Calculated properties

| Formula | Space group | System | Functional | Remark | Result |
|---|---|---|---|---|---|
| RbAgBr3 | I4/m | - | r2SCAN | - | a-axis length 7.575 angstrom; length of lattice vector c 10.94 angstrom |
| Ir₄YGe₆ | #121 | neutral native Y interstitial, 33-atom cell, from the pure elements | PBEsol | doubtful | E_form 0.74 eV |
| FeRuTi₆ (100) | #139 | 6.3 Å film | HSE06 | - | average DOS within approximately ±0.2 eV of the Fermi level 0.763 states/eV per atom |
| Cu₂Tl₂GeTe₄ | #42 | - | HSE06 | - | a-axis length 11.73 angstrom; b-axis length 12.29 angstrom; length of lattice vector c 7.100 angstrom; D_calc 7.259 g/cm^3; average nearest-neighbor distance 2.800 angstrom; minimum distance between any two atoms 2.586 angstrom |
| SnPd₅ | #65 | neutral Pd vacancy (site 1 of 3), 36-atom cell, Pd-rich | PET-OMat-S (machine-learned potential) | - | E_form 0.76 eV |
| Ta3W3C2N4 | P3m1 | - | HSEsol | - | average DOS within approximately ±0.4 eV of the Fermi level 0.130 states/eV per atom |
| AuPt₂Fe | #166 | - | HSE06 | doubtful: it includes the strain energy of another functional's geometry | formation enthalpy -0.24 eV per atom |
| RhKCs₂F₆ | #225 | Rb substituting for K, 1 in 4 | HSE06 | doubtful: it includes the strain energy of another functional's geometry | substitution energy 0.28 eV |
| Cu₂Ag₂Ba₂SeS₃ | #8 | - | r2SCAN | doubtful | electron band mass 0.51 m₀ |
| H₃Fe₂O₃Cl | #166 | Cu substituting for Fe (4-fold site), 1 in 8 | r2SCAN | - | a-axis length 6.933 angstrom; length of lattice vector c 14.30 angstrom; doped-site bond distance d_avg, averaged over the 4 nearest neighbours 2.075 angstrom; relative change in volume per atom -0.225 % |
| KNa2BiBr6 | R3 | neutral K interstitial, 30-atom cell | LC-ωPBE | - | calculated ε(lowest unoccupied) − ε(highest occupied) 6.399 eV; net μ_spin per cell 1 μB; largest on-site spin moment 0.467 μB |
| Cm₃CdO₄ | #221 | - | LDA+U+SOC | not the ground state | net magnetic moment μ 2.50 μ_B/atom |
| Zr3Ta2C5 | C2/m | (100) surface, 4.7 Å film | MACE-MPA-0 (machine-learned potential) | - | surface energy 3.66 J m-2 |
| AgCaGe₂ | #62 | - | PBEsol | - | incompressibility 60 GPa |
| GaIn₄As₄Sb | #8 | neutral As vacancy (site 2 of 4), 30-atom cell | HSE06 | - | calculated ε(lowest unoccupied) − ε(highest occupied) 0.000 eV |
| Nb₂Mg₂O₇ (010) | #12 | 13.1 Å film | r2SCAN+rVV10 | - | calculated band-gap energy 4.04 eV |
| SnZrS₃Se | #31 | neutral native Sn interstitial, 24-atom cell, from the pure elements | rVV10 | doubtful: the cells may differ in a second way, such as a distortion that only some of them made, so their differences needn't come from the stated change | E_form -0.65 eV |
| ordered Cs₀.₆Li₀.₄Br | #8 | S substituting for Br (3-fold site), 1 in 15 | WC | doubtful: it includes the strain energy of another functional's geometry | substitution energy 2.81 eV |
| Al₂ZnY₃ (101̄0) | #164 | 4.4 Å film | r2SCAN | - | surface energy 1.25 J m-2 |
| Zn₅CuAg₄ (101) | #123 | 11.5 Å film | HISS | - | average DOS within approximately ±0.2 eV of the Fermi level 0.218 states/eV per atom |
| CdSr₂O₃ | #164 | - | HSE06 | - | calculated minimum vertical band gap 3.874 eV |
| RhTa | #51 | Zr substituting for Ta (site 1 of 2), 1 in 12 | HSE06 | - | substitution energy -0.25 eV |
| ZnCuRh₂Sc₄ | #166 | - | r2SCAN | - | average DOS within approximately ±0.4 eV of the Fermi level 0.597 states/eV per atom |
| In₇Pd₃ | #229 | Ta substituting for In (7-fold site), 1 in 28 | LDA | doubtful: it includes the strain energy of another functional's geometry | substitution energy 2.39 eV |